[r²SCAN] orthorhombic CoZrHf3 (Cmmm): optical absorption per unit volume of a small spherical particle in water between 400 and 700 nm = 14 μm²/μm³, optical absorption per unit volume of a small spherical particle in water between 700 and 1350 nm = 5.0 μm²/μm³
[r²SCAN] tetragonal Zn3Au4Sc (P4/mmm): optical absorption per unit volume of a small spherical particle in water between 400 and 700 nm = 19 μm²/μm³, optical absorption per unit volume of a small spherical particle in water between 700 and 1350 nm = 3.3 μm²/μm³
[r²SCAN] Pt6AgSb (Fm-3m): optical absorption per unit volume of a small spherical particle in water between 400 and 700 nm = 12 μm²/μm³, optical absorption per unit volume of a small spherical particle in water between 700 and 1350 nm = 3.7 μm²/μm³
[r²SCAN] rhombohedral Zn9La2Sr (R-3m): optical absorption per unit volume of a small spherical particle in water between 400 and 700 nm = 17 μm²/μm³, optical absorption per unit volume of a small spherical particle in water between 700 and 1350 nm = 4.0 μm²/μm³
[r²SCAN] orthorhombic GaAu2Mg8 (Immm): optical absorption per unit volume of a small spherical particle in water between 400 and 700 nm = 10 μm²/μm³, optical absorption per unit volume of a small spherical particle in water between 700 and 1350 nm = 4.5 μm²/μm³
[r²SCAN] orthorhombic IrNiY2 (Amm2): optical absorption per unit volume of a small spherical particle in water between 400 and 700 nm = 15 μm²/μm³, optical absorption per unit volume of a small spherical particle in water between 700 and 1350 nm = 4.0 μm²/μm³
[r²SCAN] FeIr3 (I4/mmm): optical absorption per unit volume of a small spherical particle in water between 400 and 700 nm = 7.1 μm²/μm³, optical absorption per unit volume of a small spherical particle in water between 700 and 1350 nm = 2.5 μm²/μm³
[r²SCAN] TiCoGe (P-62m): optical absorption per unit volume of a small spherical particle in water between 400 and 700 nm = 8.0 μm²/μm³, optical absorption per unit volume of a small spherical particle in water between 700 and 1350 nm = 2.3 μm²/μm³
[r²SCAN] hexagonal scandium trialuminide (P63/mmc): optical absorption per unit volume of a small spherical particle in water between 400 and 700 nm = 11 μm²/μm³, optical absorption per unit volume of a small spherical particle in water between 700 and 1350 nm = 4.4 μm²/μm³
[r²SCAN] rhombohedral ZnPdRu2Sc4 (R-3m): optical absorption per unit volume of a small spherical particle in water between 400 and 700 nm = 18 μm²/μm³, optical absorption per unit volume of a small spherical particle in water between 700 and 1350 nm = 5.3 μm²/μm³
[r²SCAN] tetragonal FeNb4P (P4/mcc): optical absorption per unit volume of a small spherical particle in water between 400 and 700 nm = 10 μm²/μm³, optical absorption per unit volume of a small spherical particle in water between 700 and 1350 nm = 3.5 μm²/μm³
[r²SCAN] hexagonal ordered Mg2NiGa0.5Al0.5 (P-6m2): optical absorption per unit volume of a small spherical particle in water between 400 and 700 nm = 14 μm²/μm³, optical absorption per unit volume of a small spherical particle in water between 700 and 1350 nm = 4.1 μm²/μm³
[r²SCAN+rVV10] rhombohedral AlAuSrBa (R3m): optical absorption per unit volume of a small spherical particle in water between 400 and 700 nm = 53 μm²/μm³, optical absorption per unit volume of a small spherical particle in water between 700 and 1350 nm = 7.3 μm²/μm³
[r²SCAN] trigonal Zr3YC2S2 (P3m1): optical absorption per unit volume of a small spherical particle in water between 400 and 700 nm = 18 μm²/μm³, optical absorption per unit volume of a small spherical particle in water between 700 and 1350 nm = 7.3 μm²/μm³
[r²SCAN+rVV10] orthorhombic Bi2Au3Sb (Cmcm): optical absorption per unit volume of a small spherical particle in water between 400 and 700 nm = 17 μm²/μm³, optical absorption per unit volume of a small spherical particle in water between 700 and 1350 nm = 3.1 μm²/μm³
[r²SCAN] Y3PdPt2Sn3 (P-62m): optical absorption per unit volume of a small spherical particle in water between 400 and 700 nm = 14 μm²/μm³, optical absorption per unit volume of a small spherical particle in water between 700 and 1350 nm = 3.7 μm²/μm³
[r²SCAN] SrZnSbH (P4/nmm): optical absorption per unit volume of a small spherical particle in water between 400 and 700 nm = 2.8 μm²/μm³, optical absorption per unit volume of a small spherical particle in water between 700 and 1350 nm = 0.03 μm²/μm³
[r²SCAN] LaZnIn5 (P4/mmm): optical absorption per unit volume of a small spherical particle in water between 400 and 700 nm = 15 μm²/μm³, optical absorption per unit volume of a small spherical particle in water between 700 and 1350 nm = 2.7 μm²/μm³
[r²SCAN] cubic Au4AgBa (F-43m): optical absorption per unit volume of a small spherical particle in water between 400 and 700 nm = 26 μm²/μm³, optical absorption per unit volume of a small spherical particle in water between 700 and 1350 nm = 4.9 μm²/μm³
[r²SCAN] Sr2CaAg9 (R-3m): optical absorption per unit volume of a small spherical particle in water between 400 and 700 nm = 52 μm²/μm³, optical absorption per unit volume of a small spherical particle in water between 700 and 1350 nm = 2.7 μm²/μm³
[r²SCAN] Co2VGe (Fm-3m): optical absorption per unit volume of a small spherical particle in water between 400 and 700 nm = 4.8 μm²/μm³, optical absorption per unit volume of a small spherical particle in water between 700 and 1350 nm = 3.1 μm²/μm³
[r²SCAN] monoclinic IrRh2Te6 (C2/m): optical absorption per unit volume of a small spherical particle in water between 400 and 700 nm = 10 μm²/μm³, optical absorption per unit volume of a small spherical particle in water between 700 and 1350 nm = 3.3 μm²/μm³
[r²SCAN] tetragonal CuPt2B2 (I4/mmm): optical absorption per unit volume of a small spherical particle in water between 400 and 700 nm = 12 μm²/μm³, optical absorption per unit volume of a small spherical particle in water between 700 and 1350 nm = 6.4 μm²/μm³
[r²SCAN] rhombohedral V2TaC2 (R-3m): optical absorption per unit volume of a small spherical particle in water between 400 and 700 nm = 13 μm²/μm³, optical absorption per unit volume of a small spherical particle in water between 700 and 1350 nm = 5.1 μm²/μm³
[r²SCAN] La2Pd4AlSn (P-3m1): optical absorption per unit volume of a small spherical particle in water between 400 and 700 nm = 23 μm²/μm³, optical absorption per unit volume of a small spherical particle in water between 700 and 1350 nm = 7.3 μm²/μm³
[r²SCAN] orthorhombic Ga2InCa2 (Cmmm): optical absorption per unit volume of a small spherical particle in water between 400 and 700 nm = 22 μm²/μm³, optical absorption per unit volume of a small spherical particle in water between 700 and 1350 nm = 5.7 μm²/μm³
[r²SCAN] Nb2VW (Fm-3m): optical absorption per unit volume of a small spherical particle in water between 400 and 700 nm = 11 μm²/μm³, optical absorption per unit volume of a small spherical particle in water between 700 and 1350 nm = 4.4 μm²/μm³
[r²SCAN] tetragonal Al4Zn3CuLa2 (P-4m2): optical absorption per unit volume of a small spherical particle in water between 400 and 700 nm = 14 μm²/μm³, optical absorption per unit volume of a small spherical particle in water between 700 and 1350 nm = 5.8 μm²/μm³
[r²SCAN] Pd8Sn2P (C2/m): optical absorption per unit volume of a small spherical particle in water between 400 and 700 nm = 20 μm²/μm³, optical absorption per unit volume of a small spherical particle in water between 700 and 1350 nm = 5.1 μm²/μm³
[r²SCAN] orthorhombic Al4Pd2Ir (Cmmm): optical absorption per unit volume of a small spherical particle in water between 400 and 700 nm = 25 μm²/μm³, optical absorption per unit volume of a small spherical particle in water between 700 and 1350 nm = 7.0 μm²/μm³
[r²SCAN] rhombohedral Pd6Sr2SiP (R-3m): optical absorption per unit volume of a small spherical particle in water between 400 and 700 nm = 20 μm²/μm³, optical absorption per unit volume of a small spherical particle in water between 700 and 1350 nm = 8.1 μm²/μm³
[r²SCAN] orthorhombic Sn3NiSr (Pmn21): optical absorption per unit volume of a small spherical particle in water between 400 and 700 nm = 14 μm²/μm³, optical absorption per unit volume of a small spherical particle in water between 700 and 1350 nm = 4.0 μm²/μm³